First-principles data

At the r2SCAN+rVV10 level, Pb3Te4 [R-3m, no. 166] shows a total magnetic moment per atom of 0.00 μ_B/atom.

At the r2SCAN+rVV10 level, ScIn2Se4 [R-3m, no. 166] shows a total magnetic moment per atom of 0.00 μ_B/atom.